Simulation summary

Calculations on Zr2WCrB2N2 in Amm2, no. 38 with r²SCAN yield a G of 195 GPa and an elastic modulus of 473 GPa.
Calculations on MnTi2O6 in Pbcn, no. 60 with HSE yield a theoretical minimum direct energy gap of 3.18 eV, a crystal density of 4.68 g/cc and an energy above the convex hull of competing phases of 41 meV/atom.
Calculations on ScIn3S6 in C2/m, no. 12 with r2SCAN+rVV10 yield a V/N of 22.1 Å3/atom.
Calculations on CuGa3O6 in Pmna, no. 53 with r²SCAN yield a crystal density of 5.68 g/cc, an energy above the convex hull of competing phases of 80 meV/atom and a crystal binding energy relative to isolated atoms of 4.59 eV per atom.
With r2SCAN+rVV10, we obtain for HfSiF8 in Pnma, no. 62 a crystal density of 5.38 g/cc and a crystal binding energy relative to isolated atoms of 5.54 eV per atom.
Calculations on Y2Co2Pd in I4/mmm, no. 139 with GGA-PBEsol yield a maximum magnetic moment on an individual atom of 1.38 μB, a saturation magnetization of 0.00 T, an unsigned degree of spin polarisation at EF of 0.00 % and an energy advantage of parallel spin alignment over the best alternative arrangement of -5 meV per magnetic atom.
Calculations on the (130) face of YNi2 in Cmcm, no. 63 (no spin) with r²SCAN yield a surface formation energy of 1.48 J/m^2.
With r²SCAN, we obtain for ScW2N5 in P-3, no. 147 a V/N of 14.9 Å3/atom.